HSE06 predicts that Ti_Nb in baddeleyite-type niobium(V) oxynitride [P21/c, #14] has a charge-state transition level (0/-) referenced to the VBM of 0.43 eV and a charge-state transition level (0/-) under the CBM of 2.33 eV. r²SCAN with HSE06 band edges gives Mg_Ga in AgZn3GaS5 [P1, #1] (at (0.01, 0.19, 0.6), Wyckoff 1a) (remark: further charges may be stable) a charge-state transition level (0/-) referenced to the VBM of 0.38 eV and a charge-state transition level (0/-) under the CBM of 2.47 eV. HSE06 gives the NiRhBO5 (110) surface [Cc, #9] (outermost layer O, subsurface B, O and NiO, from the bulk band edges) an IP of 7.95 eV. r²SCAN+rVV10 with HSE06 band edges predicts that B on Ge's site in La2GeI2 [R-3m] (in the growth that favours it most) has a defect formation energy of the 0 charge state for EF at the valence band edge of 2.34 eV and a defect formation energy of the -1 charge state for EF at the valence band edge of 2.99 eV. r2SCAN gives the Cu2UO2(PO4)2 (20-1) surface [C2/m, #12] (outermost layer O, subsurface P, 2 O and O) a surface energy σ of 0.81 J m⁻². r²SCAN with HSE06 band edges predicts that interstitial Li in CaSeO4 [I41/a] (in equilibrium with the phases into which the crystal would decompose) (remark: further charges may be stable) has a formation energy (EF = Eg/2) of 0.92 eV. r2SCAN predicts that luzonite-type In0.25Ga0.75P has a NN Ga–P separation of 2.38 angstrom and a NN In–P separation of 2.51 angstrom. r²SCAN+rVV10 with HSE06 band edges predicts that H_i in wurtzite cadmium(II) telluride (growth conditions giving the lowest defect formation energy) has a formation energy (EF = Eg/2) of 1.92 eV. r²SCAN with HSE06 band edges gives N_Sn in Ta2FePtSn2 [I-42d, #122] (remark: further charges may be stable) a charge-state transition level (+/-) referenced to the VBM of 0.52 eV, a charge-state transition level (+/-) under the CBM of 0.88 eV, a charge-state transition level (-/3-) referenced to the VBM of 0.58 eV and a charge-state transition level (-/3-) under the CBM of 0.83 eV. r2SCAN gives the Sr2AuAl7 (100) surface [P4mm, #99] (outermost layer SrAl4, subsurface SrAuAl3) an electron work function of 3.68 eV. r²SCAN with HSE06 band edges gives Va_Ti in Tb2Ti2O5S2 [I4/mmm, #139] a number of singly occupied orbitals in the -3 charge state of 1 and a number of singly occupied orbitals in the -4 charge state of 0.00. r2SCAN predicts that the Ta12O29 (20-1) surface [C2/m, #12] (outermost layer O (out of TaO), subsurface Ta (out of TaO2), 2 O (out of TaO2), Ta (out of TaO) and 2 O) has a surface energy σ of 0.91 J m⁻². r²SCAN+rVV10 gives the (10-11) surface of KCeS2 [R-3m] (ending in half a plane of K over S) a surface energy σ of 0.74 J m⁻². r²SCAN with HSE06 band edges predicts that H vacancy in MgMoO4·H2O [P-1] (site 2i at 0.42 0.91 0.81, in the growth that favours it most) has a formation energy (EF = Eg/2) of 1.51 eV. HSE06 predicts that As_Ge in germanous oxide [Pca21, #29] has a charge-state transition level (+/-) referenced to the VBM of 1.62 eV, a charge-state transition level (+/-) under the CBM of 1.09 eV, a charge-state transition level (-/3-) referenced to the VBM of 1.67 eV and a charge-state transition level (-/3-) under the CBM of 1.04 eV. HSE06 predicts that the SrMgO2 (100) surface [Pnma, #62] (outermost layer Mg (out of SrMg), subsurface a half layer of O, Sr (out of SrMg), O, O, SrMg, 2 O, SrMg and O, from the bulk band edges) has an E_vac − E_CBM of -0.70 eV. r²SCAN with HSE06 band edges predicts that Fe_Be in chalcopyrite BeSiP2 has a number of singly occupied orbitals in the +1 charge state of 5, a number of singly occupied orbitals in the 0 charge state of 4 and a number of singly occupied orbitals in the -1 charge state of 3. HSE06 predicts that the rubidium tetrachlorocadmate (001) surface [I4/mmm, #139] (outermost layer Cl, subsurface Rb, from the bulk band edges) has an IP of 6.91 eV. r2SCAN predicts that the (101) surface of UNi2Ge2 [I4/mmm] (ending in half a plane of U over Ni) has a surface energy σ of 1.61 J m⁻². r²SCAN with HSE06 band edges gives P_S in zinc blende ZnS [F-43m, #216] (growth conditions giving the lowest defect formation energy) a defect formation energy of the +3 charge state for EF at the valence band edge of 1.52 eV, a defect formation energy of the +2 charge state for EF at the valence band edge of 1.04 eV, a defect formation energy of the +1 charge state for EF at the valence band edge of 1.12 eV, a defect formation energy of the 0 charge state for EF at the valence band edge of 1.31 eV and a defect formation energy of the -1 charge state for EF at the valence band edge of 2.33 eV. r²SCAN with HSE06 band edges gives Va_Cu in Cu2HfTe3 [C2/m, #12] (crystallographic site 4i, (x, y, z) = (0.29, 0, 0.58)) a charge-state transition level (0/-) referenced to the VBM of 0.02 eV and a charge-state transition level (0/-) under the CBM of 0.53 eV. r²SCAN with HSE06 band edges gives Li_Cd in Cu2CdSnSe3S [Cm, #8] (growth conditions giving the lowest defect formation energy) a defect formation energy of the 0 charge state for EF at the valence band edge of 0.64 eV and a defect formation energy of the -1 charge state for EF at the valence band edge of 0.68 eV. HSE06 gives Cl on O's site in Al4TiO8 [C2/m] (site 4i at 0.44 0 0.08) (remark: further charges may be stable) a charge-state transition level (+/0) referenced to the VBM of 3.38 eV and a charge-state transition level (+/0) under the CBM of 0.79 eV. r2SCAN gives the (110) surface of DyMoO4Cl [C2/m] (ending in Cl over O, from the bulk band edges) (remark: 4f levels left out) an E_vac − E_CBM of 5.68 eV.